## reaction Co(iPr-amd)2* → Co(CH3CH(CH2)NC(CH3)NCH(CH3)CH3)(iPr-amd)* + H* on Co/Si-terminated CoSi(100) precovered with 3.8 I per nm², 1.56 nm² cell, iPr-amd: N,N'-diisopropylacetamidinate
rev-vdW-DF2 results
remark: the barrier may be too high, as the path starts above the reactants' lowest state; the search may have missed a lower arrangement of the layer
carbon-hydrogen distance in the activated complex (bond being broken): 1.82 Å
abs(ν$_{imag}$) at the TS, rigid slab: 313 cm^-1
total net Bader charge of the adsorbed species in the TS geometry: 0.16 e
zero-point energy correction to the forward activation energy: -0.16 eV

## amorphous In-Ga-Zn oxide (In:Ga:Zn = 10:1:1), O atom (bonded to 3 In at 2.04 to 2.11 Å), defect-free, quenched sample 5
r2SCAN results
remark: such values missed their lab check; a learned potential made the glass
nuclear quadrupole coupling constant C_Q of ¹⁷O: -3.65 MHz
quadrupolar asymmetry parameter η$_Q$: 0.81

## clean Pd(111), C atom (in CO; bonded to O, and to 3 Pd of the surface) of the adsorbed product of the step CoCp(CO)2 → Co(C5H5)(CO)* + CO*, areal coverage of 0.95 per square nanometer
r2SCAN ΔSCF on r2SCAN+rVV10 geometries results
remark: its lab check passed, but had no case like this; may be in another magnetic state; the product may have lower forms
binding energy of the C 1s photoemission line (zero at the Fermi level, calibrated using one measured line): 285.58 eV

## bare Ge(100), with buckled dimers (p(2×2)), gain peak (mostly the N-C stretch of CH3 bonded to N) in the infrared difference spectrum (after less before, reacting groups only, field normal to the surface, 20 cm-1 line width) of the step Hf(NEtMe)4 → Hf(NEtMe)3* + NEtMe*, 1.3 nm² cell
r2SCAN+rVV10 results
remark: not checked against measurements; the product may have lower forms
gain in integrated IR intensity per cell, taken as that of one line of matching height: 14 km/mol

## PZT 50/50 (Pb$_2$ZrTiO$_6$) in R3m, $\mathrm{Ir_{Ti}}$
DD-RSH-CAM results
remark: spin-orbit coupling matters here, and is left out; less sure for a partly filled d or f shell; a charge may not be stable; an unsure finite-size correction
charge-state transition level (5+/3+) referenced to the VBM: 0.17 eV
charge-state transition level (5+/3+) under the CBM: 4.24 eV

## amorphous In-Zn-O with In:Zn = 2:1, In atom (bonded to 6 O; 3.48 Å from the defect) at interstitial H (charge +1; as a hydroxyl; nearest metals In at 2.6 Å, In at 2.6 Å, In at 2.9 Å, In at 3.4 Å and In at 3.5 Å)
LAK on r2SCAN geometries results
remark: such values missed their lab check, which had only other elements; a learned potential made the glass
C_Q(¹¹⁵In): 149 MHz

## amorphous SiO$_2$ with a monoclinic HfO$_2$(001) overlayer, O atom (bonded to 1 Si at 1.61 Å and 2 Hf at 2.20 to 2.21 Å; 2.4 Å from the defect's centre; 0.1 Å into the amorphous SiO2 from the interface) at an O vacancy (charge 0; 0.7 Å into the monoclinic HfO2 from the interface) in a stack
r2SCAN ΔSCF on HSE06 geometries results
remark: atoms' shifts narrowly missed their lab check; one small model of the interface
ΔE$_B$(O 1s) relative to the same atom in the defect-free system: 0.30 eV

## rock-salt magnesium oxide, ($\mathrm{Na_{Mg}}$–$\mathrm{N_{O}}$) defect complex, charge +1, spin 1/2, about Cs symmetry, nucleus: Mg with 6 O at 2.04 to 2.26 Å, 3.01 Å from the atom with the most spin, mean of 2 alike
HSE06 results
remark: this charge is never the stable one
C$_Q$(²⁵Mg): 5.55 MHz
electric field gradient asymmetry parameter: 0.19
Voronoi atomic spin population ρ: 0.005 electrons
integrated s spin density inside the atomic PAW sphere: 0.001 electrons
local p-channel spin population (PAW-sphere projection): 0.001 electrons

## amorphous Ga-Zn-O with Ga:Zn = 1:1, H atom (neighbours Zn at 1.62 Å (which has 3 O), Zn at 1.70 Å (3 O); nearest O at 2.59 and 2.84 Å) at an O vacancy holding one H (charge 0; as H on metal; the missing O was bonded to 1 Ga and 2 Zn; nearest metals Zn at 1.6 Å, Ga at 1.9 Å, Zn at 1.9 Å, Ga at 3.3 Å and Ga at 3.4 Å)
HSE06 on r2SCAN geometries results
remark: not checked against measurements; a learned potential made the glass; this form is never the stable one in HSE06
¹H isotropic hyperfine coupling constant: 156 MHz
principal ¹H hyperfine coupling constant of least magnitude: 152 MHz
intermediate-magnitude principal value of the ¹H hyperfine tensor: 153 MHz
¹H HFCC (largest-magnitude principal component): 163 MHz

## Al$_3$Ru$_2$ in I4/mmm, yttrium diffusion via vacancies, substitutional on the Ru site, paired with V_Ru
RPBE on r2SCAN geometries results
remark: not checked against measurements
binding energy of the solute–vacancy pair (positive values mean binding): 0.98 eV

## cubic gallium arsenide, ($\mathrm{V_{Ga}}$–$\mathrm{Se_{As}}$) defect complex, charge 0, spin 1, about Cs symmetry, nucleus: As with 4 Ga at 2.45 to 2.47 Å, 4.06 Å from the atom with the most spin, mean of 2 alike
PBEsol on HSE06 geometries results
remark: the ground state is unsure; the isotropic part lacks core polarization; in a test radical the isotropic part was over 25% off the all-electron value
⁷⁵As isotropic hyperfine coupling constant a$_{iso}$: 6.51 MHz
axial component T of the As-75 hyperfine tensor (A∥ = a$_{iso}$ + 2T): 7.62 MHz

## hafnium oxide (HfO$_2$) in Pca2$_1$, ($\mathrm{Y_{Hf}}$–$\mathrm{F_{O}}$) defect complex, charge -1, spin 1/2, on the O site with 3 Hf at a mean 2.10 Å, about C1 symmetry, nucleus: Hf with 7 O at 2.04 to 2.27 Å, 5.75 Å from the atom with the most spin
PBEsol on HSE06 geometries results
remark: this charge is never the stable one; the electron may be partly the host's own
Voronoi atomic spin population ρ: 0.004 electrons